Calculated properties

The V_N–Si_Al pair in Al1 N1 (charge state +1, total spin 1/2, point group approx. Cs) was studied in DD-PBE0 on HSE06 geometries, where its total aluminum spin population equals 0.38 electrons, its total nitrogen spin population equals 0.28 electrons and its total silicon spin population equals 0.34 electrons.